Calculations on a C_O-Nb_Zr pair in monoclinic O₂Zr (charge -2, spin 1/2, on the O site with 4 Zr at a mean 2.21 Å, about C1 symmetry, nucleus: Zr with 6 O at 2.08 to 2.30 Å and 1 C at 2.15 Å, 3.3 Å from the atom with the most spin) with DD-PBE0 on HSE06 geometries (remark: hardly checked against measurements for such a metal; the isotropic part lacks core polarization) yield an axial hyperfine parameter b of ⁹¹Zr (defined by A∥ = a + 2b) of 0.42 MHz.